Computed values

Formula, Case, Theory, Remark, Result
surface dissociation step CH3OH* + * → CH2OH* + H* on Al/Ru-terminated RuAl(110), -, optB88-vdW//rev-vdW-DF2, the same calculation in rev-vdW-DF2 missed its lab check, forward activation barrier from the adsorbed reactant 0.76 eV; transition-state energy relative to the gas-phase reactant 0.04 eV
reaction CH3O* → HCHO* + H* on Al-terminated D023-ZrAl3(110), -, r2SCAN+rVV10//rev-vdW-DF2, the same calculation in rev-vdW-DF2 missed its lab check, forward activation barrier from the adsorbed reactant 2.09 eV
"loss of one F atom from adsorbed Al(CH3)F2 to the surface, forming Al(CH3)F* and F*, on Al-terminated NiAl(100)", -, rev-vdW-DF2, this method missed its lab check, forward activation barrier from the adsorbed reactant 0.42 eV; transition-state energy relative to the gas-phase reactant -2.09 eV
HCOOH* → HCOO* + H* on acac-precovered Rh(111) (1.9 acac/nm²), "1.57 nm² cell, acac: acetylacetonate", r2SCAN+rVV10//rev-vdW-DF2, the same calculation in rev-vdW-DF2 missed its lab check on clean surfaces' barriers; the slab's lower magnetic state isn't used, forward activation barrier from the adsorbed reactant 0.27 eV; reverse activation barrier from the separately adsorbed products 0.97 eV
Ir(CH2CHCH2)2* dissociation to Ir(CH2CHCH2)(CH2CHCH)* + H* at the (111) surface of iridium, -, optB88-vdW//rev-vdW-DF2, the same calculation in rev-vdW-DF2 missed its lab check, forward activation barrier from the adsorbed reactant 0.51 eV
HCOOH(ads) → COOH(ads) + H(ads) on Mo(321) at a C6H6 precoverage of 1.2 nm⁻², slab cell with a surface area of 1.67 nm², rev-vdW-DF2, this method missed its lab check on clean surfaces' barriers, forward activation barrier from the adsorbed reactant 0.30 eV; reverse activation barrier from the separately adsorbed products 0.91 eV
the reaction SiI3CH3* → SiI2CH3* + I* on Mo/Si-terminated tetragonal MoSi2(110), -, RPBE//rev-vdW-DF2, "the saddle has no imaginary mode on a rigid slab; the barrier may be too low, as DFT didn't follow the whole path; an earlier saddle may be higher", forward activation barrier from the adsorbed reactant 0.30 eV; transition-state energy relative to the gas-phase reactant -0.89 eV
the reaction CH3OH* → CH3* + OH* on Ru(10-15) precovered with 1.2 chd per nm², "1.69 nm² cell, chd: 1,3-cyclohexadiene", rev-vdW-DF2, this method missed its lab check on clean surfaces' barriers, forward activation barrier from the adsorbed reactant 1.44 eV; reverse activation barrier from the separately adsorbed products 2.66 eV; transition-state energy relative to the gas-phase reactant 0.63 eV